Calculated properties

GW (G0W0@PBE) gives hexagonal La2O3 (P-3m1) (at 3 GPa) a calculated minimum vertical band gap of 5.546 eV. Experimentally, La2O3 (C-form, Ia-3) has an optical gap of 5.6 eV (film, onset of strong absorption, UV absorption edge). r2SCAN+rVV10 gives α′-NaO5V2 (started as Pmmn) (remark: doubtful: it includes the strain energy of another functional's geometry) a total-energy difference E − E_Cmcm of -54.29 meV/atom.